Computed values

Q: What does B3LYP-D4/C-PCM with 12 explicit outer waters give for the aqueous [TiCl2(OH)2(H2O)2]⁻ ion (doublet state, octahedral geometry)?
A: The mean Ti–Cl bond distance is 2.538 Å, the average titanium–hydroxide bond distance is 1.924 Å, the mean titanium–oxygen distance for inner-sphere water ligands is 2.325 Å, the n_HB donated to outer-shell waters is 5 and the number of solute–outer water hydrogen bonds with the solute as acceptor is 7.